First-principles data

211 MAX phase Ti<sub>2</sub>AlC, [0001] axis strained uniaxially by -2% by MS-PBEl -> density of states within about 0.2 eV of the Fermi level 0.323 states/eV per atom
Ti<sub>5</sub>Cr<sub>3</sub>C<sub>2</sub>N<sub>2</sub> (C2) by PET-OMat-S (machine-learned potential) -> volume 12 Å³/atom
Ge2SeTe (Pmn21) by vdW-DF3-opt1 -> formation energy -0.1 eV/atom
Sr<sub>2</sub>Bi<sub>2</sub>O<sub>2</sub>S<sub>3</sub> (C2/m) by LDA -> theoretical band gap 1.4 eV
cadmium mercury telluride (CdHg<sub>3</sub>Te<sub>4</sub>) (I-42m), under biaxial strain of +1% in the (100) plane by PBEsol -> volume 35 Å³/atom
Ru-Ir-Co compound Ru<sub>4</sub>IrCo (P3m1) by PBEsol -> magnetic moment 0.2 μB/atom
cadmium mercury zinc sulfide (CdHgZn<sub>2</sub>S<sub>4</sub>) (I-42m), [001] axis strained uniaxially by +2% by PET-MAD-S 1.6 (machine-learned potential) -> energy relative to the unstrained cell 1.156 meV/atom, uniaxial stress, positive in tension 0.843 GPa
Ga<sub>3</sub>Al<sub>3</sub>P<sub>4</sub>As<sub>2</sub> (P3m1) by HLE17 -> electron effective mass 0.15 m_e
ZnIrBa2O6 (Fm-3m) by MACE-MPA-0 (machine-learned potential) -> shear modulus (Hill average) 42.84 GPa, Young's modulus (Hill average) 114.2 GPa, elastic constant C11 145.8 GPa, elastic constant C12 98.30 GPa, elastic constant C44 63.53 GPa, Poisson's ratio (Hill average) 0.333
Hf4MnPd3 (P4/mmm), on the lattice of Ti4MnPd3 by PET-OMat-S (machine-learned potential) -> shear modulus (Hill average) 66.83 GPa, Young's modulus (Hill average) 185.3 GPa, elastic constant C11 333.2 GPa, elastic constant C12 208.4 GPa, elastic constant C13 253.1 GPa, elastic constant C33 365.0 GPa
Ruddlesden–Popper K<sub>3</sub>Cd<sub>2</sub>F<sub>7</sub> by HSE06 -> theoretical band gap 5.3 eV
Ni-Cu compound NiCu (Pm-3m) by MS-B86bl -> density of states within about 0.2 eV of the Fermi level 1.442 states/eV per atom, mean Fermi velocity 2.024 10⁵ m/s, spin polarisation near the Fermi level -58.81 %, largest spin moment on one atom 0.228 μB